beta-Ga2O3, O-site C (C(O)); DFT-HSE06 (remark: C_O(+5) may not be converged; shallow levels aren't counted); highest stable charge 5 e